Compound & Space group & System & Theory & Result & expt. \\
\hline
Co1 Ge2 Ni1 Si2 & P4/mmm, No. 123 & 2 + 2 superlattice & DFT (PBE) & density 6.215 g/cc; average nearest-neighbor distance 2.383 Å; a 3.917 Å; cell parameter along the c axis 11.11 Å; average distance from Si to its 10 nearest neighbors 2.587 Å; average distance from Ge to its 10 nearest neighbors 2.662 Å & - \\
KTO (KTaO$_{3}$) & Amm2, No. 38 & - & DFT (PBE) & density 6.795 g/cc; average nearest-neighbor distance 2.149 Å; a 4.026 Å; cell length b 5.703 Å; cell parameter along the c axis 5.705 Å; average distance from Ta to its 6 nearest neighbors 2.016 Å & KTaO3 (cubic perovskite, Pm-3m): density = 7.012 g/cm³ \\
Cd1 Hg1 Se2 & P3m1, No. 156 & 1 + 1 superlattice & DFT (PBEsol) & density 6.847 g/cc; average nearest-neighbor distance 2.642 Å; a 4.324 Å; cell parameter along the c axis 7.055 Å; average distance from Cd to its 4 nearest neighbors 2.637 Å; average distance from Hg to its 4 nearest neighbors 2.658 Å & - \\
NaLiSb2Se4 & Pmm2 & 1 + 1 superlattice & DFT (r2SCAN) & density 4.950 g/cc; a 4.052 Å; cell length b 5.753 Å; cell parameter along the c axis 8.479 Å; average distance from Li to its 6 nearest neighbors 2.940 Å; average distance from Na to its 6 nearest neighbors 2.961 Å & - \\
Al1 Ga3 N2 P1 Sb1 & Pm, No. 6 & 2 + 2 superlattice & DFT (PBEsol) & density 5.051 g/cc; average nearest-neighbor distance 2.067 Å; a 6.238 Å; cell length b 3.262 Å; cell parameter along the c axis 13.76 Å; conventional unit cell angle β 101.8 degrees & - \\
Ge2 Ni1 Pd1 & Pmc2$_{1}$, No. 26 & - & DFT (PBE) & density 8.503 g/cc; average nearest-neighbor distance 2.424 Å; a 3.542 Å; cell length b 6.110 Å; cell parameter along the c axis 5.603 Å; average distance from Pd to its 10 nearest neighbors 2.726 Å & - \\
Cu1 Li1 Sb1 & P6$_{3}$mc, No. 186 & - & DFT (PBEsol) & density 6.107 g/cc; average nearest-neighbor distance 2.634 Å; a 4.355 Å; cell parameter along the c axis 6.365 Å; average distance from Cu to its 7 nearest neighbors 2.663 Å & - \\
Al1 As2 In3 P2 & Cm, No. 8 & 2 + 2 superlattice & DFT (PBEsol) & density 4.779 g/cc; average nearest-neighbor distance 2.487 Å; a 13.76 Å; cell length b 4.153 Å; cell parameter along the c axis 7.204 Å; conventional unit cell angle β 100.1 degrees & - \\